DFT results

Calculations on tetragonal titanium indium hydride Ti₂InH₂ [No. 139] with r²SCAN with the coupling to phonons yield a r2SCAN Sommerfeld coefficient of 8.68 mJ/(mol K²).

Calculations on rhombohedral Na₂CaC₂O₆ [No. 148] with r²SCAN yield a high-frequency dielectric constant ε∞ of 2.42, a lowest optical phonon frequency of 95 cm^-1, a highest Γ-point phonon frequency including LO–TO splitting of 1562 cm^-1 and a dielectric factor 1/ε∞ − 1/ε0 in the Fröhlich coupling of 0.268.

Calculations on rhombohedral Y₂SiCl₂ [No. 166] with r²SCAN+rVV10 yield a cell volume per atom of 26.1 Å³/atom.

With r²SCAN+rVV10, we obtain for orthorhombic SnICl [No. 62] a calculated minimum direct band gap of 2.74 eV.

With r²SCAN+rVV10, we obtain for BaTl2Bi2 [P63/mmc] a net magnetization of 0.00 μB/atom.

Calculations on NaTlS2 [R-3m] with r²SCAN yield a mass density of 5.44 g/cm^3, a decomposition energy (negative if stable) of 1 meV per atom and a cohesive energy of 2.95 eV per atom.

With r²SCAN, we obtain for Li4Ru [I4/mmm] a mass density of 3.04 g/cm^3, a decomposition energy (negative if stable) of 535 meV per atom, a cohesive energy of 1.98 eV per atom and a DOS at EF of 0.37 per eV per atom.

Calculations on Y3C2 [P-3m1] with r²SCAN+rVV10 yield a net magnetization of 0.00 μB/atom.